InSc4N5 in I4/m, -1.5% biaxial strain in the (001) plane | PBEsol | volume 11 Å³/atom
BaSrSnS4 (barium strontium tin sulfide) in No. 11 | HSE06 | computed band gap 3.4 eV